Task: estimate the DFT-PBE result for a 2D sheet of 1T-chromium ditelluride (2 layers).
Answer: density of electronic states g(E) within roughly 0.2 eV on either side of the Fermi level 0.621 states/eV per atom, spin polarization near the Fermi level 47.27 % and maximum spin magnetic moment on a single atom 2.782 μ_B

Q: What does rev-vdW-DF2 give for the Li2Mg4CoAu(11-20) surface (R-3m, #166) (11.3 Å film)?
A: The density of electronic states g(E) within roughly 0.2 eV on either side of the Fermi level is 0.555 states/eV per atom.